Calculated properties

Within r2SCAN+rVV10, a surface W atom (bonded to 14 W; 3.4 Å below the surface's top heavy atom; one of 16 alike) of W(110) surface with a 1/2 ML (2×1) oxygen overlayer in threefold sites is found to have a length of the shortest tungsten–tungsten bond of 2.72 Å and a longest W-W bond distance of 3.17 Å.